compound & space group & case & theory & anharmonic fundamental frequency in the independent-mode approximation [1/cm] & anharmonic v = 0 → 2 transition wavenumber [1/cm] & anharmonic fundamental wavenumber with deuterium substituted for hydrogen [1/cm] & ν(H)/ν(D) (anharmonic) & (ν$_{anh}$ − ν$_{harm}$)/ν$_{harm}$ [%] \\
\hline
rutile GeO$_2$ & P4$_2$/mnm, tetragonal & H interstitial adjacent to a N-for-O substitution, charge 0, Cs symmetry, local vibrational mode: the highest of 3, mainly a stretch of N-H & r2SCAN & 3247 & 6323 & 2401 & 1.352 & -4.8 \\